DFT results

Experiment gives GaTe (monoclinic, C2/m) a band gap of 1.8 eV (direct).
Task: estimate the HSE06 result for GaTe (R-3m).
Answer: calculated band gap 0.8 eV

In the lab, NaSbSe2 (Fm-3m) shows a band gap of 1.3 eV (298 K, approximate).
Task: estimate the HSE06 result for NaSbSe2 (R-3m).
Answer: calculated band gap 1.1 eV